First-principles data

At the transition-state theory on optB88-vdW//r²SCAN+rVV10 level, the reaction Mo(CO)6 → Mo(CO)5* + CO* at a full inhibitor layer of butanoic acid (bound by nPrCOOH → C4H7O2* + ½ H2; 5.6 per nm²), less one molecule per cell, on bare (100) face of TiN (1.78 nm² supercell, gas pressure 10 Pa) (remark: not checked against measurements; from a constrained structure, not a true saddle; with estimated vibrations) shows a log10 of the rate constant of the reaction from the adsorbed state in s⁻¹ (250 °C) of -4.6.
At the transition-state theory on HSE06-D3(BJ)//r²SCAN+rVV10 level, the reaction O-H* + Hf(NMe2)4 → O-Hf(NMe2)3* + HNMe2 (Hf(NMe2)4 = tetrakis(dimethylamido)hafnium) at a full inhibitor layer of octylphosphonic acid (bound by OctPO3H2 + OH* → PC8H17O3* + H* + H2O; 5.0 per nm²) on amorphous HfO$_2$ surface with an OH density of 6.7 nm⁻² (1.19 nm² supercell, gas pressure 10 Pa) (remark: not checked against measurements; from a constrained structure, not a true saddle; one patch of a glass that a learned potential made; the reference layer relaxed to a lower form; with estimated vibrations) shows a log10 of the rate constant of the reaction from the adsorbed state in s⁻¹ (250 °C) of -142.7.
At the transition-state theory on ωB97M-V//r²SCAN+rVV10 level, the reaction Mo(CO)2(NO)* + H2 → MoH(CO)2(NO)* + H* (with that H on an atom that held the fragment) on amorphous SiO2 with 4.1 OH per nm², carrying the product of O-H* + Mo(MeCp)(CO)2(NO) → O-Mo(CO)2(NO)* + MeCpH (1.45 nm² cell, gas at 10 Pa) (remark: not checked against measurements; one patch of a glass that a learned potential made; the slab has a lower form; with estimated vibrations) shows a log10 of the rate constant of the reaction from the adsorbed state in s⁻¹ (250 °C) of 4.1.
According to transition-state theory on optB88-vdW//r²SCAN+rVV10, the reaction RuCp2 → C10H9Ru* + H* (by C-H scission; RuCp2 = bis(cyclopentadienyl)ruthenium) at a full inhibitor layer of bis(dimethylamino)dimethylsilane (bound by SiMe2(NMe2)2 → SiC6H17N2* + ½ H2; 1.9 per nm²), less one molecule per cell, on Ru (0001), bare (1.57 nm² supercell, gas pressure 10 Pa) (remark: not checked against measurements; from a constrained structure, not a true saddle; the top may be a constrained point on the way into the layer; with estimated vibrations) has a log10 of the rate constant of the reaction from the adsorbed state in s⁻¹ (250 °C) of 7.9 and a log10 of the reverse rate constant in s⁻¹ (250 °C) of 4.2.